HfGeSi2O8 in I-4m2, tetragonal / r2SCAN / directional harmonic mean hole mass ⟨1/m_h*⟩⁻¹: 1.971 m0
AgCuS in Pnma, orthorhombic, +1.5% uniaxial deformation along [010] / WC / directional harmonic mean hole mass ⟨1/m_h*⟩⁻¹: 0.713 m0
ordered Sn0.5Si0.5O2 in P2, monoclinic, +3% uniaxial deformation along [100] / PBE+D3(BJ) / directional harmonic mean hole mass ⟨1/m_h*⟩⁻¹: 4.639 m0
ordered CaSe0.25Te0.75 in P-4m2, tetragonal / PBEsol / directional harmonic mean hole mass ⟨1/m_h*⟩⁻¹: 1.097 m0
BiSbGa2Te6, isolated sheet, strained +6% along both in-plane axes / PBE (remark: doubtful) / directional harmonic mean hole mass ⟨1/m_h*⟩⁻¹: 0.527 m0
K2Li2GeSe4 in Fddd, orthorhombic / PBE / directional harmonic mean hole mass ⟨1/m_h*⟩⁻¹: 1.099 m0 / Hill shear modulus: 9.72 GPa / isotropic Young's modulus in the Voigt–Reuss–Hill (VRH) scheme: 25.62 GPa / Poisson's ratio (Hill): 0.317 / aggregate compressional wave velocity V_P: 3.353 km s⁻¹
CdHfSi2O7 in C2, -2.4% biaxial strain in the (100) plane / PBE / directional harmonic mean hole mass ⟨1/m_h*⟩⁻¹: 1.895 m0
CaZn5O6 in R3 / r2SCAN / directional harmonic mean hole mass ⟨1/m_h*⟩⁻¹: 0.759 m0